Calculated properties

a single Hf adatom at a close-packed step of Cu(100) was studied in transition-state theory on RPBE with r²SCAN+rVV10's prefactor (remark: the same calculation in r2SCAN+rVV10 missed its lab check on barriers; the adatom is metastable, as it's lower once it enters or rearranges the surface), where its hopping rate per path for step descent at 25 °C equals 1.5e-09 s⁻¹, its hopping rate per path for step descent at 100 °C equals 2.8e-05 s⁻¹, its hopping rate per path for step descent at 250 °C equals 2.1 s⁻¹ and its hopping rate per path for step descent at 400 °C equals 1000 s⁻¹. a single Sb adatom at an A step (with a square microfacet) of Os(0001) was studied in transition-state theory on PBEsol with r²SCAN+rVV10's prefactor (remark: the same calculation in r2SCAN+rVV10 missed its lab check on barriers), where its hopping rate per path for step descent at 25 °C equals 5.3e+08 s⁻¹, its hopping rate per path for step descent at 100 °C equals 2.7e+09 s⁻¹, its hopping rate per path for step descent at 250 °C equals 1.7e+10 s⁻¹ and its hopping rate per path for step descent at 400 °C equals 4.8e+10 s⁻¹. a single Mn adatom at a close-packed step of Ta(110) was studied in transition-state theory on r²SCAN+rVV10 with PBEsol's prefactor (remark: this method missed its lab check on barriers; functionals disagree on its spin; the slab's magnetism may be an artefact), where its hopping rate per path for step descent at 25 °C equals 0.0064 s⁻¹, its hopping rate per path for step descent at 100 °C equals 5.5 s⁻¹, its hopping rate per path for step descent at 250 °C equals 12000 s⁻¹ and its hopping rate per path for step descent at 400 °C equals 880000 s⁻¹. a single antimony adatom at an A-type step, with its square microfacet, on Ag(111) was studied in transition-state theory on RPBE with r²SCAN+rVV10's prefactor (remark: the same calculation in r2SCAN+rVV10 missed its lab check on barriers), where its hopping rate per path for step descent at 25 °C equals 98 s⁻¹, its hopping rate per path for step descent at 100 °C equals 11000 s⁻¹, its hopping rate per path for step descent at 250 °C equals 2.3e+06 s⁻¹ and its hopping rate per path for step descent at 400 °C equals 4.5e+07 s⁻¹. a single Hf adatom at a close-packed step of Mo(110) was studied in transition-state theory on r²SCAN+rVV10 (remark: this method missed its lab check on barriers; the program warned about an electronic state; the slab's magnetism may be an artefact), where its hopping rate per path for step descent at 25 °C equals 1.5e-14 s⁻¹, its hopping rate per path for step descent at 100 °C equals 2.6e-09 s⁻¹, its hopping rate per path for step descent at 250 °C equals 0.0024 s⁻¹ and its hopping rate per path for step descent at 400 °C equals 5.0 s⁻¹. Zn/Au(111) (single adatom, B step, triangular microfacet) was studied in transition-state theory on r²SCAN+rVV10 (remark: this method missed its lab check on barriers; only a scale, as the barrier is under 3 kT), where its hopping rate per path for step descent at 400 °C equals 1.5e+11 s⁻¹. Within transition-state theory on PBEsol, a single tin adatom at an A-type step, with its square microfacet, on Ti(0001) (remark: the same calculation in r2SCAN+rVV10 missed its lab check on barriers) is found to have a hopping rate per path for step descent at 25 °C of 1.5e-06 s⁻¹, a hopping rate per path for step descent at 100 °C of 0.0073 s⁻¹, a hopping rate per path for step descent at 250 °C of 120 s⁻¹ and a hopping rate per path for step descent at 400 °C of 26000 s⁻¹. a single Bi adatom at an A step (with a square microfacet) of Rh(111) was studied in transition-state theory on RPBE with PBEsol's prefactor (remark: the same calculation in r2SCAN+rVV10 missed its lab check on barriers), where its hopping rate per path for step descent at 25 °C equals 31000 s⁻¹, its hopping rate per path for step descent at 100 °C equals 1.1e+06 s⁻¹, its hopping rate per path for step descent at 250 °C equals 5.9e+07 s⁻¹ and its hopping rate per path for step descent at 400 °C equals 5.4e+08 s⁻¹. Within transition-state theory on RPBE, a single Ag adatom at a close-packed step of fcc Co(100) (remark: the same calculation in r2SCAN+rVV10 missed its lab check on barriers) is found to have a hopping rate per path for step descent at 25 °C of 36000 s⁻¹, a hopping rate per path for step descent at 100 °C of 1.3e+06 s⁻¹, a hopping rate per path for step descent at 250 °C of 7.3e+07 s⁻¹ and a hopping rate per path for step descent at 400 °C of 6.9e+08 s⁻¹. Within transition-state theory on RPBE with r²SCAN+rVV10's prefactor, Al/Zn(0001) (single adatom, B step, triangular microfacet) (remark: the same calculation in r2SCAN+rVV10 missed its lab check on barriers; the adatom is metastable, as it's lower once it enters or rearranges the surface) is found to have a hopping rate per path for step descent at 25 °C of 17000 s⁻¹, a hopping rate per path for step descent at 100 °C of 800000 s⁻¹, a hopping rate per path for step descent at 250 °C of 6.4e+07 s⁻¹ and a hopping rate per path for step descent at 400 °C of 7.3e+08 s⁻¹. Within transition-state theory on r²SCAN+rVV10 with RPBE's prefactor, a single Fe adatom at a close-packed step of Ni(100) (remark: this method missed its lab check on barriers) is found to have a hopping rate per path for step descent at 25 °C of 5.2e-09 s⁻¹, a hopping rate per path for step descent at 100 °C of 8e-05 s⁻¹, a hopping rate per path for step descent at 250 °C of 4.8 s⁻¹ and a hopping rate per path for step descent at 400 °C of 2100 s⁻¹. Within transition-state theory on RPBE with r²SCAN+rVV10's prefactor, Sn/Ir(111) (single adatom, B step, triangular microfacet) (remark: the same calculation in r2SCAN+rVV10 missed its lab check on barriers) is found to have a hopping rate per path for step descent at 25 °C of 530000 s⁻¹, a hopping rate per path for step descent at 100 °C of 1e+07 s⁻¹, a hopping rate per path for step descent at 250 °C of 3.1e+08 s⁻¹ and a hopping rate per path for step descent at 400 °C of 2e+09 s⁻¹. Pd/Pt(111) (single adatom, B step, triangular microfacet) was studied in transition-state theory on RPBE with PBEsol's prefactor (remark: the same calculation in r2SCAN+rVV10 missed its lab check on barriers; the program warned about an electronic state), where its hopping rate per path for step descent at 25 °C equals 7500 s⁻¹, its hopping rate per path for step descent at 100 °C equals 380000 s⁻¹, its hopping rate per path for step descent at 250 °C equals 3.3e+07 s⁻¹ and its hopping rate per path for step descent at 400 °C equals 4e+08 s⁻¹. Within transition-state theory on RPBE with r²SCAN+rVV10's prefactor, a single zinc adatom at an A-type step, with its square microfacet, on Al(111) (remark: the same calculation in r2SCAN+rVV10 missed its lab check on barriers) is found to have a hopping rate per path for step descent at 25 °C of 4.2e+10 s⁻¹ and a hopping rate per path for step descent at 100 °C of 9e+10 s⁻¹. Within transition-state theory on PBEsol, a single silver adatom at an A-type step, with its square microfacet, on Pd(111) (remark: the same calculation in r2SCAN+rVV10 missed its lab check on barriers) is found to have a hopping rate per path for step descent at 25 °C of 46000 s⁻¹, a hopping rate per path for step descent at 100 °C of 1.5e+06 s⁻¹, a hopping rate per path for step descent at 250 °C of 7.9e+07 s⁻¹ and a hopping rate per path for step descent at 400 °C of 7.1e+08 s⁻¹.